DFT results

Q: What does optB88-vdW//rev-vdW-DF2 give for the reaction MoOCl3(g) + 3/2 HCHO(g) → Mo(s) + CO2(g) + 1/2 CO(g) + 3 HCl(g) (remark: this method missed its lab check, putting depositions too far uphill)?
A: The reaction energy (electronic) is 0.55 eV, the Δ_rG at 200 °C, p_i = 1 bar for every gas is -0.59 eV, the Δ_rG at 300 °C, p_i = 1 bar for every gas is -0.80 eV and the Δ_rG at 400 °C, p_i = 1 bar for every gas is -1.00 eV.

Q: What does ωB97M-V/SMD//B3LYP-D4 give for the aqueous oxidation of the Ge-Si bond of GeH(SiH3)2-SiH3 (a cluster model of SiGe) by H2O2 (3 further explicit waters, etchant at 1 mol/L, an alternative to the lowest path found, multistep oxidation) (remark: this method missed its lab check; ωB97M-V's barriers for Ge and SiGe are far above those from measured etch rates)?
A: The maximum Gibbs energy rise from the reactants or any minimum to a later transition state at 25 °C is 134.2 kJ/mol.